KGdW2O8 (C2/c) by r²SCAN+U, with HSE06's ε∞ -> highest vibration at Γ, with the longitudinal shift 944 cm⁻¹